Computed values

DFT-r2SCAN run on (100) TiSiGe surface in C2/m, t_film = 6.9 Å (remark: doubtful: it includes the strain energy of another functional's geometry) finished: surface formation energy = 1.5 J/m2
DFT-PBE run on Ga4In2AsSb5 in Pm, In-site Si (next to 4 Sb), 1 in every 4 substituted (remark: doubtful) finished: average DOS within approximately ±0.4 eV of the Fermi level = 0.137 states/eV per atom
PBE+D3(BJ) run on LuF3 (lutetium fluoride) in P-3m1, (10-10) slab, t_film = 9.9 Å finished: surface formation energy = 0.5 J/m2
DFT-PBE run on Mg2ZnO3 in P-3m1, (10-10) surface, 7.8 Å film finished: electron affinity (EA) = 4.1 eV
DFT-PBEsol run on AuLa in Pm-3m finished: formation energy per atom = -0.7 eV/atom
MACE-MPA-0 (machine-learned potential) run on Pb6S5Se in P-3m1 (remark: without LO-TO splitting) finished: top zone-centre optical mode = 260 1/cm
DFT-PBE run on Zn2HgCd2S5 in Cm, S-site Cl (site 2 of 5), 1 in every 15 substituted finished: unit-cell parameter a = 7.151 Å, length of lattice vector b = 4.084 Å, lattice parameter c = 17.00 Å, avg. dopant–NN distance (4 neighbors) = 2.864 Å, relative change in volume per atom = 3.237 %
DFT-PBEsol run on In2Ba3O6 in I4/mmm, O-site F (next to 1 In), F doping level: 16.7% finished: unit-cell parameter a = 4.270 Å, lattice parameter c = 20.75 Å, average distance from the dopant site to its nearest neighbor = 2.383 Å, relative change in volume per atom = 0.707 %
DFT-PBE run on (11-20) InBP2 surface in R3m, t_film = 3.6 Å finished: IP = 5.5 eV
DFT-PBEsol run on (11-20) CoPtO2 delafossite surface, t_film = 8.4 Å finished: avg. NN distance r_NN = 1.889 Å, slab thickness between the outermost nuclei = 6.996 Å, shortest interatomic distance = 1.837 Å
PW91 run on ZrHf2C3 in P-3m1 finished: calculated bandgap = 0.0 eV
DFT-PBE run on Li4Ge2Se5S in P1 finished: formation energy per atom = -0.8 eV/atom